Computed values

| Crystal | Case | Theory | Remark | Change in adsorption energy from the clean surface (positive if weaker) [eV] |
|---|---|---|---|---|
| H₂O on Cp-precovered Ru(0001) (1.9 Cp/nm²) | A = 1.59 nm² | optB88-vdW//rev-vdW-DF2 | the same calculation in rev-vdW-DF2 missed its lab check on clean surfaces; the clean surface's cell may differ in width | 0.10 |
| Ni(CH2CHCH2)Cp adsorbed on Ni-terminated δ-Ni2Si(100) (axes b < a < c) precovered with 4.8 I per nm² | A = 1.05 nm² | rev-vdW-DF2 | this method missed its lab check on clean surfaces; it binds differently on the clean surface | 2.42 |